Computed values

With OFR2, we obtain for cubic tetranickel nitride a mean density of states in a window of roughly ±0.2 eV centred on EF of 1.569 states/eV per atom, a spin polarisation near the Fermi level of -44.32 % and a largest on-site spin moment of 0.675 μ_B.

With PBEsol+SOC, we obtain for WTi₅ [R32] (on the lattice of WAl5) a mean density of states in a window of roughly ±0.2 eV centred on EF of 1.230 states/eV per atom.

With r2SCAN, we obtain for InRh2NiC [P4/mmm] (on the lattice of MgRh2NiC) a mean density of states in a window of roughly ±0.2 eV centred on EF of 0.676 states/eV per atom and a largest on-site spin moment of 0.000 μ_B.

With HSE06, we obtain for Ba₂Zn₄AlGaSn₂ [Amm2] (remark: doubtful) a mean density of states in a window of roughly ±0.2 eV centred on EF of 0.316 states/eV per atom.

With PBEsol, we obtain for CsNa2Bi [Pmmn] a mean density of states in a window of roughly ±0.2 eV centred on EF of 0.141 states/eV per atom, a G_VRH of 5.94 GPa, a VRH-averaged elastic modulus E of 15.15 GPa, a ν (Hill average) of 0.274, a longitudinal sound velocity vl (polycrystalline) of 2.176 km s⁻¹ and a speed of sound (shear waves, polycrystal) of 1.214 km s⁻¹.

Calculations on Cu₅Al [F4̄3m] (on the lattice of Cu5Sn) with PBEsol yield a mean density of states in a window of roughly ±0.2 eV centred on EF of 0.436 states/eV per atom, a free-carrier plasma energy averaged over all directions of 7.307 eV and a direction-averaged ρλ of 8.165 10⁻¹⁶ Ω m².

With PBEsol, we obtain for Ag₆InSn [Fm3̄m] a mean density of states in a window of roughly ±0.2 eV centred on EF of 0.297 states/eV per atom.

With optB88-vdW, we obtain for L12 YAl3 [Pm-3m] a mean density of states in a window of roughly ±0.2 eV centred on EF of 0.334 states/eV per atom and an avg. Fermi velocity vF of 7.530 10⁵ m/s.